Calculated properties

Q: What does HSE06 give for a lithium–sulfur defect pair (LiGa–SN) in α-gallium(III) nitride (charge 0, spin 1/2, about Cs symmetry, nucleus: Li with 3 N at 1.91 to 2.23 Å and 1 S at 2.25 Å, part of the defect, 2.23 Å from the atom with the most spin)?
A: The a_iso(⁷Li) is 1.22 MHz, the lithium-7 axial hyperfine parameter (A∥ − a_iso)/2 is 3.33 MHz, the quadrupole coupling constant χ(⁷Li) is 0.42 MHz, the EFG asymmetry parameter η is 0.38, the N↑ − N↓ in the atom's Voronoi cell is 0.029 electrons and the integrated p spin density inside the atomic PAW sphere is 0.003 electrons.